Computed values

compound	space group	case	functional	result
Cd4ZnS3Se2	Imm2	-	DFT (r2SCAN)	V/N 25 A^3/atom
cubic ZrAg3KSe4	#215	+1.6% uniaxial strain along [110]	DFT-LDA	calculated minimum vertical band gap 1.513 eV